Computed values

Crystal, Space group, System, Theory, Remark, Result
half-Heusler NiZnSb, -, -, RPBE + Boltzmann transport with electron-phonon scattering, the same calculation in r2SCAN missed its lab check on Hall coefficients for a constant mean free path, "295 K ordinary Hall coeff. (low field, − for electrons, + for holes) 1.30 ×10⁻¹⁰ m³/C; 295 K carrier Hall mobility (phonon scattering only) 13 cm2/V·s"
gaseous SnCl2(NEtMe), -, name: dichloro(ethylmethylamido)tin, ωB97M-V//ωB97X-D3(BJ), -, N 2p character of the added electron's orbital in the geometry-optimised anion 72 %; H 1s character of the added electron's orbital in the geometry-optimised anion 12 %; C 2p character of the added electron's orbital in the geometry-optimised anion 6 %; Cl 3p character of the added electron's orbital in the geometry-optimised anion 5 %; root-mean-square radius of the excess electron's orbital at the optimized anion geometry 1.6 Å
an O vacancy with added H near the interface of amorphous Al2O3 on β-Ga2O3(-201), -, 1.1 Å into the β-Ga2O3 from interface 1, hybrid DFT (HSE06), one site in one model; the passivant doesn't stay bonded at the defect; its depth differs with its charge; not checked against measurements, binding energy (positive if bound) relative to interstitial H 4.3 Å into the β-Ga2O3 (Fermi level at the VBM of β-Ga2O3) 0.15 eV; binding energy (positive if bound) relative to interstitial H 4.3 Å into the β-Ga2O3 (Fermi level at mid-gap of β-Ga2O3) 0.15 eV
C(CH3)(NCH3)N(CH3)Si ring adsorbed on Ru(10-11), -, -, RPBE//rev-vdW-DF2, "the same calculation in rev-vdW-DF2 missed its lab check; a pose with a barely broken bond is lower; some starts fell apart, so it may be short-lived", "formation energy referenced to gas-phase CH4, NH3, SiH4 and H2 3.43 eV"
the coincidence interface of tetragonal MoSi2(110) with Ti-terminated TiN(111), -, "matched at 4:9 surface cells, rotated by 0.1°, TiN strained by 0.9% and 0.6%", r2SCAN+rVV10, not checked against measurements; an idealized interface, Wcl inside MoSi2 (interfacial MoSi2 layer stays attached) 4.49 J m⁻²
I adatom layer on HfN(100) terminated by both Hf and N atoms, -, simulation cell of 1.03 nm² in the surface plane, rev-vdW-DF2, not checked against measurements; the program warned about an electronic state, "adlayer formation energy per adsorbate at 7.8/nm², with gas-phase I2 as the reference state -2.01 eV"
Si0.5Ge0.5(100)(2×1)-H with all dimer atoms singly H-terminated, -, "reaction Si-H* + MoO2Cl2 → Si-MoO2Cl* + HCl (ligand exchange on a hydrogen-ended surface), 1.22 nm² slab cell", HSE06-D3(BJ)//r2SCAN+rVV10 with a CCSD(T) cluster correction, not checked against measurements; one random arrangement of the alloy, "activation energy from the adsorbed state 1.38 eV; reverse barrier from the adsorbed products 0.70 eV; maximum uphill energy along the full pathway through desorption, from any state to any later one 1.38 eV"
gas-phase electron-impact dissociative ionization e + GaH2 → GaH⁺ + H + 2e, -, -, CCSD(T)//ωB97X-D3(BJ), not checked against measurements, 0 K thermochemical threshold energy 10.13 eV
aqueous-phase [Zr(O2)2(H2O)4], -, "distorted dodecahedral, singlet, ligand bound by 4 O; ligand, in any protonation state: peroxide", ωB97M-V/SMD//B3LYP-D4 with no outer waters, -, orbital energy of the HOMO -8.452 eV; lowest unoccupied molecular orbital (LUMO) energy (state may be diffuse) 0.555 eV; implicit solvation energy -398.0 kJ mol⁻¹; electric dipole moment 24.13 D
the gas-phase insertion WCl5 + SiF2 → W(SiClF2)Cl4, -, -, ωB97X-D3(BJ), -, "reaction entropy ΔSr (298 K, 1 bar) -166.8 J/(mol K); ZPE contribution to the enthalpy of reaction 8.3 kJ mol⁻¹"
wurtzite AlN with Zn on 4.17% of the cation sites and Hf on 4.17% of the cation sites, -, "stress-free, one quasi-random Al44Zn2Hf2N48 cell", HSE06 on r2SCAN+rVV10 geometries, this method missed its lab check, calculated band gap (counting any defect levels) 5.00 eV
amorphous HfO2 surface with an OH density of 6.7 nm⁻², -, "tetrakis(tert-butoxo)hafnium adsorbed on a full inhibitor layer of trimethoxy(propyl)silane (bound by Si(nPr)(OMe)3 + H* → SiC5H13O2* + CH4O; 2.5 per nm²), less one molecule per cell,, lateral cell area 1.19 nm², under 10 Pa of gas", transition-state theory on r2SCAN+rVV10, not checked against measurements; crowded by its periodic images; one patch of a glass that a learned potential made; with estimated vibrations, "log10(equilibrium coverage) of the molecularly adsorbed species at 250 °C, as a fraction of sites and with reactions neglected -6.8"
amorphous InGaZnO4 with a low mass density of 5.24 g cm⁻³, -, "In atom (bonded to 5 O; 3.09 Å from the defect) at interstitial H (charge -1; as a hydroxyl; nearest metals In at 2.5 Å, In at 2.7 Å, Zn at 2.8 Å, In at 2.8 Å and In at 3.1 Å)", HSE06 on r2SCAN geometries, "such values missed their lab check, which had only other elements; a learned potential made the glass; metals trap two of the electrons, and in HSE06 such forms are almost never as stable as charge +1; includes a lasting rearrangement of the glass", ¹¹⁵In NQCC (C_Q) 227 MHz
zinc-blende gallium(III) phosphide, "F-43m, No. 216", "N(i) defect, in the energetically most favorable arrangement on its migration route", DFT (r2SCAN), not checked against measurements, defect relaxation volume for q = 0 11.0 Å³
amorphous 2:1:1 indium-gallium-zinc oxide, -, "O atom (bonded to 3 In and 1 Ga; 2.48 Å from the defect) at an O vacancy holding one H (charge -1; as H on metal; the missing O was bonded to 3 In and 1 Zn; nearest metals Ga at 1.6 Å, In at 1.7 Å, In at 2.4 Å, Zn at 3.0 Å and In at 3.6 Å)", DFT (r2SCAN), "not checked against measurements; a learned potential made the glass; metals trap two of the electrons, and in HSE06 such forms are almost never as stable as charge +1; without the cell's charged background, about 0.2 eV higher per unit of positive charge; with the core hole its sign may differ", "ΔEB(O 1s, initial state) with respect to the pristine-film O average 0.17 eV; initial-state ΔBE(O 1s) vs. the same atom without the defect 0.35 eV"
C_Al defect 4.2 Å beneath the Al/Ru-terminated (110) surface of RuAl, -, C moves off-site on relaxation, rev-vdW-DF2, this method missed its lab check on pure metals, "E_sub (C from CH4(g) − 2 H2(g), Al to Al(s)) 4.74 eV"
"trimethylsilylated α-cristobalite SiO2(101) (2.4 OSiMe3/nm², 2.4 OH/nm²)", -, "Si atom (in F3Si; bonded to 3 F, and to C of the surface) of reacted SiF4 (split into CH3F3Si (with CH3 from the slab, with no bond to the surface) and F (on Si)), adsorption density 0.61 nm⁻²", r2SCAN ΔSCF on r2SCAN+rVV10 geometries, not checked against measurements; one of several forms of this termination; other products may be lower, "Si 2p3/2 core-level shift with respect to Si bound to 4 F atoms in gaseous SiF4 -3.11 eV; Si 2p3/2 BE shift, initial-state part (reference: Si bonded to 4 F in gas-phase SiF4) -1.69 eV; final-state contribution to the Si 2p3/2 core-level shift relative to Si bonded to 4 F in gas-phase SiF4 -1.42 eV"
a free-standing (001) film of 6 cation layers cut from polar orthorhombic (Pca21) ZrO2, -, "polar axis c, with 1 × (Cl⁻ added on the positive face and H⁺ added on the negative face) per 27 Å² cell", r2SCAN on r2SCAN+rVV10 geometries, not checked against measurements, "surface formation energy (mean of both faces, relative to the crystal and free HCl at 0 K) 1.12 J m⁻²; ΔE vs. bulk m-phase (P21/c) and free HCl at 0 K 361.4 meV per cation; energy of the parent bulk crystal relative to the bulk monoclinic (P21/c) phase 50.0 meV per cation"
clean TiN(100) slab, -, "Cl atom (bonded to Ti of the surface) of the adsorbed product of the step SiMe3Cl → SiMe3* + Cl*, adsorption density 0.86 nm⁻²", RPBE ΔSCF on r2SCAN+rVV10 geometries, not checked against measurements; the product may have lower forms, "core-level Cl 2p3/2 binding-energy shift (relative to Cl bonded to Si in gaseous SiMe3Cl, after adding the adsorbate-free surface's work function) -4.42 eV"
"CH3CH2NHCH3* -> CH3CHNHCH3* + H* on δ-Ni2Si(100) with Ni termination, in the b < a < c setting", -, -, RPBE//rev-vdW-DF2, not checked against measurements, "energy change of the surface reaction, each species adsorbed on its own 0.64 eV"
SiH2(NHtBu)2 adsorbed on β-Si3N4(0001) with 6.0 NH2 and 6.0 NH per nm², -, "adsorbed without dissociation, 0.67/nm²", ωB97M-V//r2SCAN+rVV10, not checked against measurements, "energy of adsorption, negative when adsorption is favorable -0.78 eV"
single W adatom at a type-A step edge (square microfacet) of Pt(111), -, -, transition-state theory on RPBE with PBEsol's prefactor, "the same calculation in r2SCAN+rVV10 missed its lab check on barriers; the adatom is metastable, as it's lower once it enters or rearranges the surface; the prefactor is assumed, and may be tenfold off; only a scale, as the barrier is under 3 kT", single-path rate of adatom descent at the step via atomic exchange at 25 °C 5.5e+11 s⁻¹; single-path rate of adatom descent at the step via atomic exchange at 100 °C 8.2e+11 s⁻¹; single-path rate of adatom descent at the step via atomic exchange at 250 °C 1.3e+12 s⁻¹; single-path rate of adatom descent at the step via atomic exchange at 400 °C 1.7e+12 s⁻¹
"Li and Y co-doped wurtzite ZnO (4.17% and 4.17% of cation sites, respectively)", -, "0 GPa, Zn44Li2Y2O48 quasirandom supercell, single configuration, one polar domain", r2SCAN+rVV10, not checked against measurements, elastic stiffness constant C11 195 GPa; elastic stiffness constant C12 125 GPa; elastic stiffness constant C13 112 GPa; elastic stiffness constant C33 187 GPa; elastic stiffness constant C44 35 GPa
GaAs, F-43m, "C on Ga's site at the Ga core of the 30° Shockley partial, Burgers vector 1/6⟨112⟩, line along ⟨110⟩, glide plane (111), core structure: glide set, with its core atoms paired along the line, one defect per 16.0 Å of line", HSE06 on r2SCAN geometries, not checked against measurements, ground-state charge of the core-segregated defect with EF at the middle of the band gap 1 e; equilibrium charge state q in the bulk for EF = E_VBM + Eg/2 1 e; (+1/0) transition level above the bulk valence band maximum for the defect in bulk material 1.20 eV; (0/-1) transition level above the bulk valence band maximum for the defect in bulk material 1.21 eV
clean molybdenum (110) surface, -, "reaction Mo(CO)6 → Mo(CO)5* + CO* at a full inhibitor layer of hexafluoroacetylacetone (enol) (bound by Hhfac → C5HO2F6* + ½ H2; 2.6 per nm²), lateral cell area: 1.54 nm²", r2SCAN+rVV10, "the inhibitors move aside, over an unknown barrier", smaller reactive Mo-C separation at the transition state 1.98 Å; longer of the two Mo-C distances involved in the reaction at the transition state 2.93 Å; reacting Mo···Mo separation at the saddle point 2.77 Å
amorphous Ta2O5 surface with an OH density of 4.7 nm⁻², -, "reaction O-H* + AlMe2Cl → O-AlMeCl* + CH4 (first ligand exchange), 1.27 nm² slab cell", r2SCAN+rVV10, one patch of a glass that a learned potential made, Al-O bond length of the newly formed bond in the product 1.82 Å
decomposition of adsorbed CH3C(CH2)NC(CH3)N to adsorbed CH3C(CH2)N and adsorbed CH3CN on the Cu(111) surface, -, -, optB88-vdW//rev-vdW-DF2, the same calculation in rev-vdW-DF2 missed its lab check, activation barrier relative to the adsorbed reactant 1.21 eV
W, Im-3m, "jump of one solute Si atom into a neighboring W vacancy, 2.74 Å jump with fractional vector 0.5, 0.5, 0.5", DFT-PBEsol, not checked against measurements, activation barrier for the jump 0.30 eV
gaseous CoH(chd)⁺, -, "doublet, rearranged, cation of: (1,3-cyclohexadiene)hydridocobalt", PBE0-D3(BJ)//ωB97X-D3(BJ), -, electronic energy of the quartet relative to the doublet 0.22 eV
SiGe (F-43m) with Sn replacing 1.56% of the Si atoms (3.7×10²⁰ cm⁻³), -, "ordered alloy phase, periodic dopants in the neutral charge state, lattice vectors of the r2SCAN-relaxed undoped host", DFT (r2SCAN), not checked against measurements, average relative change in lattice parameter for an unconstrained cell 0.152 %; solute lattice expansion coefficient (linear strain per solute number density) 4.15 Å³; calculated change in Eg due only to the lattice strain from the dopants 0.007 eV
silicon nitride wet-etch step in which aqueous HF with acetic acid breaks the Si-N bond of the model cluster Si(NH2)2(OH)-NHSiH3, -, "reactants plus 3 explicit H2O, preformed etchant complex conc. 1 M, associative mechanism", ωB97M-V/C-PCM//B3LYP-D4, "this method missed its lab check; probably overstates the barrier, as another protonated group would leave first; a lower path may exist; ωB97M-V's Si-N barriers are far below those from measured etch rates", "Δ‡G at 25 °C (greatest increase from the reactants or any preceding local minimum, counting those off the path) 75.4 kJ mol⁻¹; log10 k (Eyring, per bond, k in s⁻¹, 25 °C, 1 M preassociated etchant) -0.4"
Cl-passivated Si(001)-2×1, -, "reaction BH3(g) + Cl* → BH2* + HCl(g) (exchange with a surface group; the two bonds swap partners) at a surface Si atom, periodic cell with a 2.36 nm² cross section", HSE06-D3(BJ)//r2SCAN+rVV10 with a CCSD(T) cluster correction, not checked against measurements, reactant adsorption energy (negative if bound) -0.16 eV; overall reaction energy ΔE (isolated reactants → isolated products) 0.73 eV; pre-desorption reaction energy E_rxn (vs. separated reactants) 0.42 eV; desorption energy of the gaseous byproduct 0.32 eV